Crystal; Space group; Theory; Result
Sc2Zn3Sn3; Pmmm; r2SCAN; V/N 19.7 A^3/atom
Mg6GaBi; Amm2; r2SCAN; "spectral width of the hyperbolic regime 0.00 eV; avg. Im ε_inter for λ from 800 to 2500 nm 77"